[B2GP-PLYP-D3(BJ)//ωB97X-D3(BJ)] dissociative ionization of gaseous C2H3Cl to CHCl⁺ + CH2 + 2e⁻ by electron impact, parent molecule: chloroethylene (remark: this method's mean absolute error is over its lab check's limit): 0 K thermochemical limit for the reaction = 16.06 eV
[ωB97M-V//ωB97X-D3(BJ)] dissociative (e,2e) ionization of gas-phase Mo(OH) to Mo⁺ and neutral OH (remark: not checked against measurements): 0 K thermochemical limit for the reaction = 10.53 eV
[ωB97M-V//ωB97X-D3(BJ)] electron ionization of gaseous PO(OH) with neutral loss of PO to leave OH⁺ and 2 free electrons (remark: not checked against measurements): 0 K thermochemical limit for the reaction = 17.78 eV
[B2GP-PLYP-D3(BJ)//ωB97X-D3(BJ)] the gas-phase dissociative ionization e⁻ + TaCl(OEt) → TaCl + OEt⁺ (rearranged) + 2 e⁻ (remark: not checked against measurements; a ground state's spin is unsure; spin-contaminated): 0 K thermochemical limit for the reaction = 11.89 eV
[ωB97M-V//ωB97X-D3(BJ)] gas-phase dissociative electron attachment e⁻ + Mo(MeCp)(CO) → Mo(MeCp)⁻ + CO (remark: not checked against measurements; a ground state's spin is unsure): 0 K thermochemical limit for the reaction = 1.19 eV
[ωB97M-V//ωB97X-D3(BJ)] gas-phase electron-impact dissociative ionization e + FeBr2(CO)2 → FeBr(CO)2⁺ + Br + 2e (remark: not checked against measurements): 0 K thermochemical limit for the reaction = 10.49 eV
[ωB97M-V//ωB97X-D3(BJ)] appearance of H⁺ from gaseous SiH(OSiH3) under electron impact (co-products: Si(OSiH3) + 2 e⁻) (remark: not checked against measurements): 0 K thermochemical limit for the reaction = 16.64 eV
[PBE0-D3(BJ)//ωB97X-D3(BJ)] gas-phase dissociative electron attachment e⁻ + ZrCl2(NMe2) → ZrCl2 + NMe2⁻ (remark: not checked against measurements): 0 K thermochemical limit for the reaction = 3.62 eV